Simulation summary

Compound  Space group  Functional  Result
Al3Pt2Sr2  C2/m  r²SCAN  mean Sr–neighbor distance (15 nearest neighbors) 3.497 angstrom
Al8Ca3Cu2Pt2Sr  Cm  r²SCAN  mean Sr–neighbor distance (15 nearest neighbors) 3.378 angstrom; mean Ca–neighbor distance (15 nearest neighbors) 3.362 angstrom